DFT results

Compound, Symmetry, System, Theory, Remark, Result
the aqueous equilibrium [Al(C4H4O6)(H2O)4]⁺ ⇌ [Al(C4H3O6)(H2O)3] + H2O + H⁺, -, "ligand, in any protonation state: L-tartrate", ωB97M-V/SMD//B3LYP-D4 with 12 explicit outer waters, this method missed its lab check; the method's mean absolute error on like measurements is 1.6 log units, acid ionization constant (pK_a) at 25 °C 2.5; ΔrG° at 25 °C 14.2 kJ/mol
ZrO2 (amorphous), -, "one He atom, most stable location in one simulation box, center-to-nearest-atom distance in undisturbed glass: 2.2 Å, shortest contact: He···O 2.33 Å", r2SCAN+rVV10, not checked against measurements; a learned potential made the glass, "insertion energy (from the gas phase, negative when bound) 0.33 eV; E_sol(with ZPE) − E_sol(without ZPE) 0.06 eV"
gaseous CH2Cl2, -, name: dichloromethane, ωB97M-V//ωB97X-D3(BJ), -, Cl 3p weight in the excess-electron MO of the fragmented anion 92 %; C 2p weight in the excess-electron MO of the fragmented anion 7 %; r.m.s. radius of the captured electron's orbital in the anion after dissociation 1.7 Å
gaseous [AgMe]2, -, -, ωB97M-V//PBE0-D3(BJ), -, spin multiplicity of the ground state 1
amorphous oxide with a metal composition of In:Ga:Zn = 2:1:1, -, "Ga atom (bonded to 6 O; 3.99 Å from the defect) at an O vacancy holding one H (charge -1; as H on metal; the missing O was bonded to 3 In and 1 Zn; nearest metals Zn at 1.9 Å, In at 2.2 Å, In at 2.2 Å, In at 2.8 Å and Zn at 3.5 Å)", LAK on r2SCAN geometries, "such values missed their lab check; a learned potential made the glass; it may ionize in a larger cell; metals trap two of the electrons, and in HSE06 such forms are almost never as stable as charge +1; the sign means little, as η is near 1", NQCC C_Q for Ga-71 6.4 MHz
"Tc–Ba pair (neutral atoms, isolated)", -, "lowest electronic state found, relative to the separated-atom limit", scalar-relativistic MP2, not checked against measurements, two-body interaction energy at 1.5 Å separation 26.48 eV
a free-standing (001) film of 12 cation layers cut from monoclinic (P21/c) HfO2, -, bare, r2SCAN+rVV10, not checked against measurements, "separation of cation layers 1 and 2 (layer 1 outermost, mean of the two faces) 2.627 Å; separation of cation layers 2 and 3 (layer 1 outermost, mean of the two faces) 2.615 Å; separation of cation layers 3 and 4 (layer 1 outermost, mean of the two faces) 2.602 Å; separation of cation layers 4 and 5 (layer 1 outermost, mean of the two faces) 2.594 Å; separation of cation layers 5 and 6 (layer 1 outermost, mean of the two faces) 2.591 Å; separation of cation layers 6 and 7 (layer 1 outermost, mean of the two faces) 2.590 Å"
"V–Ta pair (neutral atoms, isolated)", -, "lowest-lying state found, taken as positive with the positive pole at Ta", scalar-relativistic r2SCAN, -, μ(R = 1.3 Å) -0.23 D; μ(R = 1.4 Å) -0.25 D; μ(R = 1.5 Å) -2.17 D; μ(R = 1.6 Å) -2.03 D; μ(R = 1.8 Å) -1.52 D; μ(R = 2 Å) -1.40 D
bare Cu(111) surface, -, "H2 adsorbed on a full inhibitor layer of 3-hexyne (bound by hexyne → C6H9* + ½ H2; 2.7 per nm²), simulation cell cross-section 1.48 nm²", optB88-vdW//r2SCAN+rVV10, r2SCAN+rVV10 missed its lab check on layers' densities and losses, molecular adsorption energy (negative if bound) -0.08 eV
Si dangling bond (backed by two O and one Si) with B in place of the Si near the interface of SiO2 on Si(110), -, "in the amorphous SiO2, 1.4 Å away from interface 1", HISS, one site in one model; shallow levels aren't counted, single stable charge state over the full range of EF in the Si gap 0.00 e
the gas-phase ligand exchange NbF5 + SiH3N(CH3)2 → Nb(N(CH3)2)F4 + SiH3F, -, -, PBE0-D3(BJ) on a saddle from the learned potential OrbMol-v2, not checked against measurements; DFT didn't confirm this saddle, electronic energy change from the separated reactants to the transition structure on the singlet potential energy surface -18.1 kJ/mol
H–Si(100)(2×1) with one Si–H bond per dimer atom, -, "loss peak (mostly the Si-H stretch of SiH bonded to three Si) in the infrared difference spectrum (after less before, reacting groups only, field normal to the surface, 20 cm-1 line width) of the step Si-H* + HfI4 → Si-HfI3* + HI, supercell cross-section 1.2 nm²", r2SCAN+rVV10, "not checked against measurements; this method's intensities are noisy on Si and Ge, and weak ones by twofold or more; the product may have lower forms", IR intensity loss per cell (equivalent single line of the same peak height) 36 km/mol
"single Ru adatom on a free monolayer of MoS2, with one top S in 16 missing", -, no reaction with the surface, r2SCAN+rVV10, this method missed its lab check, energy required to remove the adatom from the surface to vacuum as a free atom 4.86 eV
aqueous-phase reaction of OH⁻ and N(CH3)4⁺ with the silicon cluster model SiH2(SiH3)-SiH3 that breaks the Si–Si bond, -, "microsolvated by 3 additional H2O, c(preassociated etchant) = 1 mol/L, associative path", LC-ωPBE-D3(BJ)/SMD//B3LYP-D4, "this method missed its lab check; in ωB97M-V/SMD it lies below a neighboring minimum, so is no barrier from that side", Gibbs free energy of TS3 (H transfer) relative to the separated reactants at 25 °C 41.5 kJ/mol
cation-deficient wurtzite AlN with 2.08% of cation sites vacant to compensate Zr on 6.25% of cation sites, -, "(0001) film, +2% epitaxial strain, one Al44Zr3N48 SQS supercell", r2SCAN+rVV10, not checked against measurements, basal-plane static dielectric constant at fixed strain 8.69; static relative permittivity εr along c at constant strain 12.12
an adlayer of atomic C on Si-terminated ZrSi2(021) (axes c < a < b), -, 0.92 nm² cell, RPBE//rev-vdW-DF2, not checked against measurements; the surface itself rearranges; lies above a mixture of thinner and denser layers in rev-vdW-DF2, "adlayer formation energy per adsorbate at 6.6/nm², with gaseous CH4 and H2 as reference states 2.24 eV"
clean amorphous InGaZnO4 surface, -, "Si atom (in Cl3Si; bonded to 3 Cl, and to O of the surface) of reacted SiCl4 (split into Cl3Si (on O and Zn) and Cl (on Ga)), adsorbed at a surface density of 0.86 × 10¹⁴ per cm²", PBEsol ΔSCF on r2SCAN+rVV10 geometries, "not checked against measurements; one small patch, and a learned potential made the glass; other products may be lower", EB(Si 2p3/2) − EB(Si 2p3/2 of Si bonded to 4 Cl in gas-phase SiCl4) -1.10 eV
bare Ru(0001) surface, -, "(cyclopentadienyl)tris(dimethylamido)hafnium adsorbed on a full inhibitor layer of 2,2,6,6-tetramethyl-3,5-heptanedione (enol) (bound by Hthd → C11H19O2* + ½ H2; 1.9 per nm²), simulation cell cross-section 1.57 nm²", transition-state theory on optB88-vdW//r2SCAN+rVV10, not checked against measurements; with estimated vibrations, log10 of the molecular desorption rate constant in s⁻¹ at 150 °C 10.0; log10 of the molecular desorption rate constant in s⁻¹ at 250 °C 11.7; log10 of the molecular desorption rate constant in s⁻¹ at 350 °C 12.9
N_O defect near the interface between amorphous Al2O3 and the amorphous InGaZnO4 beneath it, -, "in the amorphous InGaZnO4, 2.7 Å away from interface 2", r2SCAN, one site in one model; the glass itself may hold the carrier; includes a wider rearrangement of the stack; an unsure charge correction; the same calculation in HSE06 missed its lab check, (+3/+2) charge transition level above the a-InGaZnO4 VBM 0.71 eV
BCl2* on Co(0001), -, -, optB88-vdW//rev-vdW-DF2, the same calculation in rev-vdW-DF2 missed its lab check, "formation energy (gas-phase references: HCl, BH3, H2) -2.68 eV"
niobium trialuminide (001), I4/mmm, "outer planes as cut: AlNb/Al2/AlNb/Al2 at depths of 0.0/2.2/4.3/6.5 Å, axes: 3.8 × 3.8 × 8.6 Å", optB88-vdW//rev-vdW-DF2, not checked against measurements, work function 4.62 eV
amorphous oxide with a metal composition of In:Ga:Zn = 4:2:3, -, "Ga atom (bonded to 5 O; 3.95 Å from the defect) at an O vacancy (charge 0; the missing O was bonded to 3 In and 1 Zn; nearest metals In at 1.9 Å, In at 2.2 Å, Zn at 2.3 Å, In at 2.3 Å and Zn at 3.2 Å)", LAK on r2SCAN geometries, such values missed their lab check; a learned potential made the glass; it may ionize in a larger cell, NQCC C_Q for Ga-71 -5.8 MHz
"HfO2:Gd,Si (P21/c monoclinic), Gd on 12.5% and Si on 6.25% of cation sites, compensating vacancies on 3.12% of O sites", -, "fully relaxed, single Hf26Gd4Si2O62 SQS", HSE06, not checked against measurements, minimum pseudocubic lattice parameter 5.188 Å; intermediate pseudocubic lattice parameter 5.236 Å; longest pseudocubic lattice parameter 5.365 Å
CH2 adsorbed on the clean RuAl(110) surface, -, "undissociated, 1.00 molecules/nm²", rev-vdW-DF2, -, length of the shortest adsorbate-to-surface C-Ru bond 2.10 Å
"short-circuited metal-insulator-metal stack (metal: Al(111), insulator: wurtzite Al0.67Sc0.33N(0001))", -, "8 cation planes thick, ordered alloy with zigzag chains of the rarer cation, fcc Al strained to fit the film, abrupt single-domain model, with 1/3 O added for each outermost cation at its top interface, at the top electrode", r2SCAN+rVV10, this method missed its lab check; an electrode reconstructed; includes any change in the interface's bonding, "electron barrier change ΔΦn upon polarization switching (away from the electrode minus toward it) 1.14 eV; n-type SBH difference between polarization states (away from minus toward the electrode, scaled to large film thickness) 1.19 eV; effective screening length λ_eff 0.050 Å"
"H-covered 4H-SiC(0001) with bilayer steps, apart from the reacting sites", -, "reaction CH3* → CH2* + H* (decomposition of an adsorbed fragment; the group's H moves to a surface C atom that is two bonds from its site) at two neighbouring atoms of a step's edge (C-CH3 and bare C), periodic surface cell, 2.62 nm²", transition-state theory on RPBE//r2SCAN+rVV10, r2SCAN+rVV10 missed its lab check on barriers, log10[k(1100 °C)/s⁻¹] 8.6; log10[k(1350 °C)/s⁻¹] 9.2; log10[k(1600 °C)/s⁻¹] 9.7
gaseous PtI2, -, -, ωB97M-V//PBE0-D3(BJ), spin-orbit coupling is treated only roughly, spin multiplicity of the ground state 3
HfO2/Si(001) stack, -, O atom (bonded to 2 Hf at 1.98 to 1.99 Å with an angle of 128°; 2.5 Å into the amorphous HfO2 from the interface) in a stack, HSE06 ΔSCF, atoms' shifts narrowly missed their lab check; one small model of the interface, O 1s binding energy shift relative to the average inside the amorphous HfO2 -0.43 eV
amorphous Si3N4 with 4.3 NH2 and 4.3 NH per nm², -, "reaction N-H* + Ru(EtCp)(NC4H4) → N-Ru(EtCp)* + pyrrole (Ru(EtCp)(NC4H4) = (ethylcyclopentadienyl)(pyrrolyl)ruthenium) at a full inhibitor layer of acetylacetone (enol) (bound by Hacac + NH2* → C5H7O2* + NH3; 3.4 per nm²), less one molecule per cell,, 1.16 nm² cell, gas at 10 Pa", transition-state theory on rev-vdW-DF2//r2SCAN+rVV10, not checked against measurements; its edge-sharing tetrahedra may be unusually reactive; one patch of a glass that a learned potential made; the slab has a lower form; with estimated vibrations, "Arrhenius activation energy referenced to the adsorbed state at 250 °C 2.34 eV; log10 of the rate constant from the adsorbed state in s⁻¹ at 250 °C -10.3; log kb (base 10, backward reaction, s⁻¹) at 250 °C 9.9; log10 of the reactive sticking probability at 250 °C -22.4"
the aqueous cleavage of the Si-N bond of Si(CH2SiH3)(OH)2-NHSiH3 (a cluster model of SiCN) by acid hydrolysis with H3O⁺, -, "3 further explicit waters, etchant at 1 mol/L, associative path", r2SCAN-D4/SMD//B3LYP-D4, this method missed its lab check; the change with temperature is unreliable; ωB97M-V's Si-N barriers are far below those from measured etch rates, log10(k_Eyring/s⁻¹) per bond at 80 °C with 1 mol/L etchant 5.0; log10(k_Eyring/s⁻¹) per bond at 160 °C with 1 mol/L etchant 4.5
Pca2_1 Hf0.5Zr0.5O2(111) ferroelectric capacitor with Rh(111) electrodes under short-circuit boundary conditions, -, "6 cation planes thick, ordered alloy, fcc Rh strained to fit the film, abrupt single-domain model, polarization counted from cubic fluorite, at the interface that the polarization points away from", r2SCAN+rVV10, not checked against measurements, interfacial separation (outermost film cations to first electrode plane) 2.88 Å; buckling of the interfacial electrode plane 0.13 Å; σ_Bader (electrode half next to the interface) 0.94 e/nm²; Bader atomic charge averaged over the film's outermost O atoms -1.22 e; maximum protrusion of film oxygen beyond the film's outermost cations 0.99 Å
aqueous cleavage of the Si-P bond of SiH2(OH)-PH2 (a cluster model of phosphorus-doped silicon) by F⁻, -, "3 additional explicit H₂O, etchant at 1 mol L⁻¹, associative reaction path", PBE0-D3(BJ)/SMD//B3LYP-D4, this method missed its lab check, "Gibbs free energy of the reactant complex relative to the separated reactants at 25 °C 17.4 kJ/mol; Gibbs free energy of the first transition state (Si-F bond formation) relative to the separated reactants at 25 °C 44.7 kJ/mol; Gibbs free energy of the first intermediate (adduct) relative to the separated reactants at 25 °C 33.8 kJ/mol; G(TS2) − G(separated reactants) for the Si–P bond-breaking step at 25 °C 43.6 kJ/mol; ΔG(separated reactants → Int2) at 25 °C, with the bond cleaved and a new substituent on the central atom 30.9 kJ/mol; Gibbs free energy of TS3 (H transfer) relative to the separated reactants at 25 °C 29.5 kJ/mol"